Calculated properties

According to rVV10, MgSiTe3 in Cm (external pressure of 1.5 GPa) (remark: doubtful) has a density of states within about 0.2 eV of the Fermi level of 0.227 states/eV per atom.